Computed values

| compound | space group | system | theory | remark | result |
|---|---|---|---|---|---|
| OH-covered am-InGaZnO4 in a rearranged geometry, with 5.2 × 10¹⁴ OH/cm² replaced by F | - | 1.16 nm² cell | HSE06//r2SCAN+rVV10 | one patch of a glass that a learned potential made | valence band edge of the top half of the slab, referenced to the vacuum level -8.83 eV; local LUMO energy in the slab's upper half (vacuum level as zero) -5.34 eV |
| the reaction MoO2* → MoO* + O* on Si-terminated hexagonal MoSi2(10-11) | - | - | rev-vdW-DF2 | - | TS Mo···O distance (bond cleavage) 2.67 Å; ν_imag of the transition state (magnitude, slab frozen) 29 cm⁻¹; net Bader charge of the adsorbate at the transition state -2.31 e; zero-point vibrational energy correction to the forward reaction barrier -0.02 eV |
| scission of SiF3I* into SiF3* and I* on the (100) face of the δ phase of Ni2Si terminated by Ni (axes b < a < c) | - | - | r2SCAN+rVV10//rev-vdW-DF2 | not checked against measurements | ΔE_r (each adsorbed species calculated separately) -1.62 eV |
| additional ruthenium atom in an amorphous SiBCN matrix containing 8% hydrogen | - | charge 0, mean over cells | r²SCAN | the glass is a bond-switching model; the guest binds to a flaw of the glass in some cells | Bader atomic charge of Ru at the migration starting point -0.20 e; net spin moment at the start of migration 0 μ_B; shortest interatomic distance to Ru in the initial state of migration 2.02 Å; lattice strain energy of the amorphous network before the migration jump 1.74 eV |
| gas-phase reaction GeH3(NMe2) → GeH3 + NMe2 | - | - | a collision-limit estimate on ωB97M(2)//PBE0-D3(BJ) | not checked against measurements | upper-limit estimate of log10(k_∞ / s⁻¹) at T = 200 °C -14.8; upper-limit estimate of log10(k_∞ / s⁻¹) at T = 300 °C -9.0; upper-limit estimate of log10(k_∞ / s⁻¹) at T = 400 °C -4.9 |
| Dy2O3 | Ia-3 | Si on Dy's site, on the 24d site with 6 O neighbours at a mean 2.28 Å | DD-RSH-CAM | a charge may not be stable; the host's gap may be too wide; this method missed its lab check; 4f levels left out | (−2/−3) level relative to the valence band maximum 6.65 eV; (−2/−3) level's depth below the conduction band minimum 0.08 eV |
| gaseous Ti(OMe)⁻ | - | triplet, anion of: methoxotitanium | ωB97X-D3(BJ) | - | ZPE correction 1.090 eV; lowest harmonic frequency 65 cm⁻¹; highest harmonic vibrational frequency 2984 cm⁻¹ |
| a-SiO2 functionalized with OH at 4.1 groups/nm² | - | surface O atom (bonded to Si, and to C of the adsorbate; 2.1 Å below the adsorbate-free surface's top heavy atom) beside reacted acetone (inserted into a surface Si-O bond), coverage 0.69 per nm² | r2SCAN+rVV10 | one small patch, and a learned potential made the glass; the surface is metastable, as it has a lower form; other products may be lower | r(O-Si) 1.62 Å; r(O_surf–C_ads) 1.42 Å |
| isolated neutral Ar–Ni atom pair | - | lowest electronic state found, classical scattering by the repulsive part of the potential, by centre-of-mass energy | scalar-relativistic ωB97M-V | not checked against measurements | momentum transfer cross-section σ_mt at a collision energy of 100 eV 3.02 Å²; momentum transfer cross-section σ_mt at a collision energy of 300 eV 1.81 Å²; momentum transfer cross-section σ_mt at a collision energy of 1000 eV 0.970 Å²; momentum transfer cross-section σ_mt at a collision energy of 3000 eV 0.465 Å² |
| anatase titanium dioxide | I4_1/amd | Sr incorporated on the Ti sublattice (Sr_Ti) | r²SCAN | - | strontium Bader net charge at a total defect charge of 0 1.61 e; strontium Bader net charge at a total defect charge of -2 1.57 e |
| the gas-phase dissociation SeO2F2 → SeO2F + F | - | - | r2SCAN-D4//ωB97X-D3(BJ) | not checked against measurements | 0 K bond dissociation energy 3.24 eV |
| lone Sb ad-atom on Ru(0001) | - | unreacted with the surface | PBEsol | the same calculation in r2SCAN+rVV10 missed its lab check | atomic binding energy to the surface, referenced to the atom in vacuum (positive if bound) 4.91 eV |
| zinc-blende GaP | F-43m | vacancy of Ga next to a vacancy of P, charge -1, spin 1/2, about Cs symmetry, nucleus: Ga with 3 P at 2.31 to 2.32 Å, 4.21 Å from the atom with the most spin | DD-PBE0 on HSE06 geometries | this charge is never the stable one; the isotropic part lacks core polarization | Fermi contact term for ⁶⁹Ga 54.8 MHz; b(⁶⁹Ga) (axial hf term, A∥ = a + 2b) 26.5 MHz |
| perovskite SrTiO3:La,Al (1 La_Sr + 1 Al_Ti per 4 f.u.) | - | lowest arrangement found, (001) film at +3% biaxial strain, space group P1, pseudocubic axes a ≤ b, single domain at 0 K and fixed strain | r2SCAN+rVV10 with PBEsol's Born charges and ε∞ | this method missed its lab check; for one orientation of the dopants; the cell is polar, so this may be a frozen ferroelectric's response; omits the quantum motion that keeps real SrTiO3 non-polar | min. principal dielectric constant (static) 43.5; second-largest eigenvalue of the total (electronic + ionic) dielectric tensor 84.7; static relative permittivity ε_r (maximum principal value) 89.4 |
| gaseous MoBr3⁺ | - | triplet, cation of: molybdenum tribromide | PBE0-D3(BJ)//ωB97X-D3(BJ) | the singlet is spin-contaminated, so the true gap may differ much | electronic energy of the singlet state with respect to the triplet state 0.28 eV |
| the gas-phase dissociative electron attachment e⁻ + IrCp(CO)(NH3) → IrCp(CO)⁻ + NH3 | - | - | B2GP-PLYP-D3(BJ)//ωB97X-D3(BJ) | not checked against measurements | thermodynamic threshold (T = 0 K) -0.09 eV |